formula; space group; functional; remark; largest atomic moment [μB]; magnetisation [T]; size of the spin polarisation at Fermi level [%]
Cr1 Ir4 Mn1; Pmmn, no. 59; PBEsol; the magnetic order is undecided; 2.05; 0.13; 8